Calculated properties

With HISS, we obtain for the N_O substitutional defect near the Al2O3/Al0.25Ga0.75N(0001) interface (Al2O3/Al0.25Ga0.75N interface #1 (Ga-polar, (0001)), 4.7 Å on the amorphous Al2O3 side, bonded to 3 Al) (remark: one site in one model; a metastable level in HSE06; includes a wider rearrangement of the stack; the same calculation in HSE06 missed its lab check) a trap energy ET − EV for the +2/+1 transition, with respect to the Al0.25Ga0.75N valence band of 1.98 eV and a trap energy ET − EV for the +1/0 transition, with respect to the Al0.25Ga0.75N valence band of 0.89 eV. With HISS, we obtain for V_Ga near the interface of SiO2 on the polar faces of Al0.25Ga0.75N (Al0.25Ga0.75N side of interface 1 (metal face (0001), against SiO2), 5.8 Å deep, coordinated by 4 N) (remark: one site in one model; a metastable level in HSE06; a broken-symmetry spin state; the same calculation in HSE06 missed its lab check) a trap energy ET − EV for the +1/0 transition, with respect to the Al0.25Ga0.75N valence band of 0.97 eV.